DFT results

[r2SCAN+U+rVV10] Fe2CrBr6 [P21/c]: maximum local magnetic moment = 3.61 Bohr magnetons, magnetization = 0.00 T, magnetic energy difference ΔE = E_other − E_FM (lowest-energy other order) = -16 meV per magnetic atom